Calculated properties

## N occupying the oxygen site in underdense a-InGaZnO<sub>4</sub> (ρ = 4.75 g cm⁻³), O site with Ga–O = 1.86 Å and Zn–O = 1.96, 2.00, 2.07 Å before defect formation
r²SCAN results
remark: a learned potential made the glass; not checked against measurements, and a related check on crystals missed; a single hole may be bound too weakly; one site in one model; the holes would rather be in the valence band
effective correlation energy U: 0.92 eV

## O interstitial in amorphous In-Ga-Zn-O (In:Ga:Zn = 2:1:3), at a site where it rests at charge 0 as a peroxide ion, with O bonded to Zn at 2.14 Å, In at 2.27 Å, In at 2.34 Å, and O bonded to Zn at 2.06 Å, Zn at 2.07 Å, Ga at 2.23 Å
DD-PBE0 results
remark: a learned potential made the glass; not checked against measurements, and a related check on crystals missed; a single hole may be bound too weakly; one site in one model; includes a lasting rearrangement of the glass
effective correlation energy U: -1.04 eV